Computed values

* Sc2GaN3 in P3m1, no. 156, spin-unpolarized: r2SCAN formation energy -1.6 eV/atom